- TaN (No. 187), helium trapped by the nitrogen vacancy, He next to 2 N and 4 Ta: r2SCAN lowest of the three local vibrational mode energies of He (host atoms fixed) 49 meV, second-lowest of the three local vibrational mode energies of He (host atoms fixed) 52 meV, energy of the highest of the three local vibrational modes of He in a frozen host lattice 84 meV
- CuAl₂ (No. 140), helium interstitial migration, at the highest saddle for diffusion in three dimensions, He next to 4 Al and 2 Cu: r2SCAN energy ħω of the lower of the two He modes transverse to the diffusion path (frozen lattice) 48 meV, higher vibrational energy ħω of He perpendicular to the migration path (host atoms fixed) 64 meV
- Rh (Fm-3m), He migration by the interstitial mechanism, at the highest saddle for diffusion in three dimensions, He next to 4 Rh: r2SCAN energy ħω of the lower of the two He modes transverse to the diffusion path (frozen lattice) 52 meV, higher vibrational energy ħω of He perpendicular to the migration path (host atoms fixed) 52 meV